First-principles data

Crystal, Symmetry, Case, Method, Lowest optical-branch frequency at the BZ center (negative for an imaginary mode) [cm⁻¹]
ScGaN2, Pmmn, -, r2SCAN, -69.98
ordered SrS0.25Se0.75, P4/mmm, -, r2SCAN, 52.26
GeSc4STe6, P-3m1, -, rVV10, 17.75
TaPtCu4, F-43m, -, r2SCAN, 100.0
W2TaMo3, P2/m, -, SevenNet-0 (machine-learned potential), 63.15
TiPd2, I4/mmm, -, N12, 141.1
Au3Pd2, Immm, -, r2SCAN, 59.31
CuSi, Immm, at 2.5 GPa, PBEsol, 95.71
CoAuP, P4/nmm, -, WC, 45.16
GeNb3C3Sn, Pmm2, (001)-plane biaxial strain: +1%, rVV10, 37.97
luzonite Cu3AsS4, -, uniaxial strain ∥ [100]: +2%, MACE-MPA-0 (machine-learned potential), 77.13
D022 VAl3, I4/mmm, uniaxial strain ∥ [100]: +0.8%, r2SCAN, 228.0
Cd2HgSeTe2, Cm, [001]–[010] shear strain: +3.38%, PET-OMat-S (machine-learned potential), 26.96
SrSnSSe, P4/mmm, at the lattice parameters of SrPbSSe, PBEsol, -114.6
Sc2HfN3, I4/mmm, -, PBEsol, 179.5
Ta2HfC2Si, I4mm, -, PET-MAD-S 1.6 (machine-learned potential), 81.48